Computed values

When orthorhombic TlF (Pmmn) is calculated with HSE06 hybrid DFT, the calculated band gap is 3.95 eV.